DFT results

rev-vdW-DF2 run on Mo4AuGeC2 (space group P-6m2) finished: average DOS within approximately ±0.2 eV of the Fermi level = 0.602 states/eV per atom
HISS run on CsGeBiBr6 (space group P312) finished: bulk modulus = 11 GPa
HSE run on Co8Mn3AlGa4 (space group Pm-3m) finished: magnetization M = 1.22 μ_B/atom
r²SCAN run on Ti2Cu2WRu3 (space group P4mm) finished: bulk modulus = 214 GPa
HSE06+D3(BJ) run on HfV2SnS8 (space group P2/m), ferromagnetic (001) planes stacked antiferromagnetically finished: average DOS within approximately ±0.4 eV of the Fermi level = 0.113 states/eV per atom, largest on-site spin moment = 1.183 Bohr magnetons, ΔE with respect to the FM-initialized state = 1.81 meV per V atom
GGA-PBEsol run on copper(I) tetrabromoaluminate (space group I-4) finished: ε_s = 5.0
GGA-PBEsol run on CdGa4S7 (space group C2/c) finished: formation energy = -0.64 eV atom⁻¹
GGA-PBEsol run on scandium iodide (space group P6_3/m) finished: softest optical mode frequency at q = 0 (negative if unstable) = 29.64 1/cm